DFT results

1. K2LuYO4 [P2/m]: LDA density 5.71 g/cm³